gaseous Ni(OH)(dmap), name: (1-dimethylamino-2-propoxo)(hydroxo)nickel
functional: r2SCAN-D4//ωB97X-D3(BJ)
remark: the singlet is spin-contaminated, so the true gap may differ much
electronic energy of the singlet state with respect to the triplet state: 0.55 eV